Computed values

Rb$_2$KTcO$_4$ (I-4, No. 82), 5 GPa / HLE16 (remark: doubtful) / mean electronic relative permittivity 2.836 / long-wavelength refractive index (mean over directions) 1.684
KAuCl2 (C2/m) / r2SCAN / mean electronic relative permittivity 2.357 / long-wavelength refractive index (mean over directions) 1.535